Simulation summary

| crystal | space group | case | method | result |
|---|---|---|---|---|
| Sr5Cd2Sb5F | Cmcm, No. 63 | (001)-oriented surface, Sr-terminated, with Cd beneath and, on the other side, Sb-terminated, with Sr2SbF beneath | r2SCAN+rVV10 | average surface energy of the two slab faces 0.90 J/m²; average of the principal surface stresses (mean of both faces, tension positive) 0.5 N/m |
| ordered Ga0.75Al0.25Sb | P-43m, No. 215 | (210)-oriented surface, terminated by half a layer of Ga, with half a layer of Sb, Ga (out of GaAl) and 2 Sb beneath and, on the other side, terminated by Al (out of GaAl), with half a layer of Sb, half a layer of Ga and 2 Sb beneath | r2SCAN+rVV10 | average surface energy of the two slab faces 0.86 J/m²; average of the principal surface stresses (mean of both faces, tension positive) 0.4 N/m |
| Ca2CoRhSn4 | Amm2 | (001) surface, ending in Ca over 2 Sn and Co and, on the other side, ending in Ca over 2 Sn and Rh | r2SCAN | average surface energy of the two slab faces 0.69 J/m²; average of the principal surface stresses (mean of both faces, tension positive) 0.3 N/m |
| Ho5Ge3C | P63/mcm, No. 193 | (10-11)-oriented surface, Ho-terminated, with HoGe beneath and, on the other side, C-terminated, with Ho beneath | r2SCAN | average surface energy of the two slab faces 1.23 J/m²; average of the principal surface stresses (mean of both faces, tension positive) 0.8 N/m |
| ZnAlPSe | R3m, No. 160 | (01-18)-oriented surface, ZnAlPSe-terminated, with ZnAlPSe beneath | r2SCAN | average surface energy of the two slab faces 0.73 J/m²; lowest empty surface level below the bottom of the conduction band 0.37 eV; average of the principal surface stresses (mean of both faces, tension positive) 0.4 N/m |
| ErZn12 | I4/mmm, No. 139 | (101)-oriented surface, terminated by half a layer of Zn, with Zn and 4 Zn beneath and, on the other side, terminated by half a layer of Zn, with ErZn4 beneath | r2SCAN | average surface energy of the two slab faces 1.11 J/m²; average of the principal surface stresses (mean of both faces, tension positive) 0.9 N/m |
| Ag2HgSnTe4 | I-42m, No. 121 | (110)-oriented surface, Ag2Te2-terminated, with HgSnTe2 beneath and, on the other side, HgSnTe2-terminated, with Ag2Te2 beneath | r2SCAN+rVV10 | average surface energy of the two slab faces 0.44 J/m²; average of the principal surface stresses (mean of both faces, tension positive) 0.6 N/m |
| ScRuPdGa | F-43m, No. 216 | (111)-oriented surface, terminated by half a layer of Pd, with Ga beneath and, on the other side, terminated by half a layer of Pd, with Sc beneath | r2SCAN | average surface energy of the two slab faces 1.99 J/m²; average of the principal surface stresses (mean of both faces, tension positive) 2.3 N/m |
| IrSn4 | P3121 | (0001) surface, ending in Sn over Ir and, on the other side, ending in 2 Sn over Sn | r2SCAN | average surface energy of the two slab faces 0.98 J/m²; average of the principal surface stresses (mean of both faces, tension positive) 0.7 N/m |
| filled skutterudite LaRu4As12 | Im-3, No. 204 | (110)-oriented surface, terminated by 2 As, with Ru2As2 beneath and, on the other side, As-terminated, with 2 As beneath | r2SCAN | average surface energy of the two slab faces 1.28 J/m²; average of the principal surface stresses (mean of both faces, tension positive) 0.1 N/m |
| Sr2IrPd3Sn4 | P-4m2, No. 115 | (100)-oriented surface, SrPd2Sn2-terminated, with SrIrPdSn2 beneath and, on the other side, SrIrPdSn2-terminated, with SrPd2Sn2 beneath | r2SCAN | average surface energy of the two slab faces 0.88 J/m²; average of the principal surface stresses (mean of both faces, tension positive) 1.2 N/m |
| La2MgPt2Zn3 | Cm, No. 8 | (001)-oriented surface, Zn-terminated, with LaPt beneath and, on the other side, Mg-terminated, with LaPt beneath | r2SCAN | average surface energy of the two slab faces 1.02 J/m²; average of the principal surface stresses (mean of both faces, tension positive) 0.9 N/m |
| ζ-Cu10Sn3 | P63/m, No. 176 | (10-11)-oriented surface, Sn-terminated, with Cu beneath and, on the other side, terminated by 2 Cu, with Cu beneath | r2SCAN | average surface energy of the two slab faces 1.21 J/m²; average of the principal surface stresses (mean of both faces, tension positive) 1.8 N/m |
| Zr8Si | I4/mmm, No. 139 | (101)-oriented surface, terminated by half a layer of Zr, with 3 Zr beneath and, on the other side, terminated by half a layer of Zr, with Zr2Si beneath | r2SCAN | average surface energy of the two slab faces 1.80 J/m²; average of the principal surface stresses (mean of both faces, tension positive) 1.7 N/m |
| PtAsP | P213, No. 198 | (210)-oriented surface, P-terminated, with half a layer of Pt, As, As and As beneath and, on the other side, As-terminated, with half a layer of Pt and P beneath | r2SCAN | average surface energy of the two slab faces 1.68 J/m²; average of the principal surface stresses (mean of both faces, tension positive) 0.9 N/m |
| MnAlSi | I4mm, No. 107 | (001)-oriented surface, Al-terminated, with Mn beneath and, on the other side, Si-terminated, with Mn beneath | r2SCAN | average surface energy of the two slab faces 2.21 J/m²; average of the principal surface stresses (mean of both faces, tension positive) 2.8 N/m |
| ThAu2In | Fm-3m | (111) surface, ending in In over Au and, on the other side, ending in Au over Th | r2SCAN | average surface energy of the two slab faces 1.04 J/m²; average of the principal surface stresses (mean of both faces, tension positive) 1.8 N/m |
| B4C | P1, No. 1 | (001)-oriented surface, B3C-terminated, with 2 B, 2 B, C, C and 2 B beneath and, on the other side, terminated by 2 B, with 2 B, C, C, 2 B, 2 B, B3C, 2 B, 2 B, C, C and B beneath | r2SCAN | average surface energy of the two slab faces 3.13 J/m²; average of the principal surface stresses (mean of both faces, tension positive) -0.1 N/m |
| FeCr2Te4 | C2/m | (001) surface, ending in half a plane of Cr over Te | r2SCAN | average surface energy of the two slab faces 0.69 J/m²; average of the principal surface stresses (mean of both faces, tension positive) 0.4 N/m |
| Fe3O4 | Imma, No. 74 | (011)-oriented surface, Fe-terminated, with Fe and 4 O beneath and, on the other side, Fe-terminated, with 4 O beneath | r2SCAN | average surface energy of the two slab faces 1.41 J/m²; average of the principal surface stresses (mean of both faces, tension positive) -3.2 N/m |
| A15 Nb3Ga | - | (110)-oriented surface, terminated by half a layer of Nb, with Nb and Nb beneath and, on the other side, terminated by half a layer of Nb, with Ga beneath | r2SCAN | average surface energy of the two slab faces 2.22 J/m²; average of the principal surface stresses (mean of both faces, tension positive) 1.8 N/m |
| MgNbRu2 | P4/mmm, No. 123 | (001)-oriented surface, Mg-terminated, with Ru beneath and, on the other side, Ru-terminated, with Nb beneath | r2SCAN | average surface energy of the two slab faces 1.80 J/m²; average of the principal surface stresses (mean of both faces, tension positive) 1.4 N/m |
| WC-type ZrSe | P-6m2 | (10-10) surface, ending in Zr over Se and, on the other side, ending in Se over Zr | r2SCAN | average surface energy of the two slab faces 1.49 J/m²; average of the principal surface stresses (mean of both faces, tension positive) 1.8 N/m |
| La3Pt3Bi4 | I-43d, No. 220 | (211)-oriented surface, Pt-terminated, with Bi beneath and, on the other side, terminated by 2 Bi, with Pt beneath | r2SCAN+rVV10 | average surface energy of the two slab faces 1.03 J/m²; average of the principal surface stresses (mean of both faces, tension positive) 0.5 N/m |